Calculated properties

diamond-cubic Ge in Fd-3m, Bi on Ge's site next to C on Ge's site, at the measured lattice, charge 0, C3v symmetry by HSE06 (remark: the cell may be too small) => average distance between the defect C and its 3 neighbouring Ge atoms in a supercell of 64 lattice sites sampled at a single k-point 2.046 angstrom